{"formula": "As4 B3 Ga3 Sb2", "sg": "P3m1", "case": "on the lattice of Al3B3As4Sb2", "xc": "r²SCAN+D3(BJ)", "N(E) within ~0.4 eV of E_F [states/eV per atom]": 0.102}